compound, symmetry, case, functional, remark, result
BaTb2S4, "Pnma, No. 62", "missing Tb atom, Wyckoff 4c, x = 0.07, y = 0.25, z = 0.39, in the chemical potential limit that most favors the defect", r²SCAN+rVV10 with HSE06 band edges, further charges may be stable, formation energy with Fermi level at valence band top (charge -3) 6.50 eV
Ag2CdSiTe2Se2, C2, N on Se's site, r²SCAN+rVV10 with HSE06 band edges, -, transition level above valence band (0/-1) 0.13 eV; transition level below conduction band (0/-1) 1.20 eV
Tl2GeSe3, P-1, "Tl vacancy, site 2i at 0.25 0.18 0.89, in the growth that favours it most", r²SCAN+rVV10 with HSE06 band edges, -, formation energy with Fermi level at valence band top (charge 0) 1.15 eV; formation energy with Fermi level at valence band top (charge -1) 1.17 eV
Sn0.738Ti0.262O2, P42/mnm, random alloy, r2SCAN meta-GGA, -, volume 12 Å³ per atom